compound	space group	case	theory	remark	result
Bi₂Te₂S	No. 11	conduction-band electrons	r2SCAN + SOC	The undoped crystal's own electrons and holes change the coefficient by 10 μV/K or more up to 10¹⁹ per cm³ at 300 K, up to 10²⁰ at 600 K and up to 10²⁰ at 900 K, and the second set's often at heavier doping and lower temperature too. Those values hang on the gap, and on giving electrons and holes the same relaxation time. r2SCAN usually makes a gap too narrow. HSE06 gives these bands a gap of 0.18 eV	thermoelectric power at 300 K and a carrier density of 1e+18 cm⁻³ -182 uV/K; thermoelectric power at 300 K and a carrier density of 1e+19 cm⁻³ -181 uV/K; thermoelectric power at 300 K and a carrier density of 1e+20 cm⁻³ -108 uV/K; thermoelectric power at 300 K and a carrier density of 1e+21 cm⁻³ -22 uV/K
scheelite-type NaTcO4	I41/a	holes	HSE06 + SOC	-	thermoelectric power at 300 K and a carrier density of 1e+18 cm⁻³ 755 uV/K; thermoelectric power at 300 K and a carrier density of 1e+19 cm⁻³ 557 uV/K; thermoelectric power at 300 K and a carrier density of 1e+20 cm⁻³ 360 uV/K; thermoelectric power at 300 K and a carrier density of 1e+21 cm⁻³ 178 uV/K
rock-salt RbH	Fm-3m	holes	HSE06 + SOC	-	thermoelectric power at 300 K and a carrier density of 1e+18 cm⁻³ 632 uV/K; thermoelectric power at 300 K and a carrier density of 1e+19 cm⁻³ 435 uV/K; thermoelectric power at 300 K and a carrier density of 1e+20 cm⁻³ 242 uV/K; thermoelectric power at 300 K and a carrier density of 1e+21 cm⁻³ 89 uV/K
stannite Cu₂CdGeTe₄	-	conduction-band electrons	HSE06 + SOC	-	thermoelectric power at 300 K and a carrier density of 1e+18 cm⁻³ -372 uV/K; thermoelectric power at 300 K and a carrier density of 1e+19 cm⁻³ -188 uV/K; thermoelectric power at 300 K and a carrier density of 1e+20 cm⁻³ -58 uV/K